Calculated properties

Cu2Te3 (R-3m)
functional: r2SCAN+D3(BJ)
energy of formation: 0.03 eV/atom

Be4Mg2Se3Te3 (P3m1)
functional: r2SCAN
mean electron mass: 0.38 m_e

lanthanum antimonide (Pm-3m), in the unit cell of LaAs
functional: PBEsol
density of states within about 0.2 eV of the Fermi level: 0.967 states/eV per atom
mean Fermi velocity: 3.965 10⁵ m/s

Co3V (P6_3/mmc), ε_biax = -1.5% in the (0001) plane
functional: MS0
density of states within about 0.4 eV of the Fermi level: 0.599 states/eV per atom